hydroxylated (-111) face of monoclinic-phase ZrO<sub>2</sub> bearing 4.5 bridging OH groups per square nanometer, surface Zr atom (bonded to 6 O; 1.3 Å below the adsorbate-free surface's top heavy atom) beside intact adsorbed GaMe3, adsorbed at an areal density of 0.75/nm²; r²SCAN on r²SCAN+rVV10 geometries (remark: a bond of the surface opens; less sure, as electrons probably drifted into a level that the hole pulls down); Bader charge of Zr (with the core hole, counting its charge) 2.68 e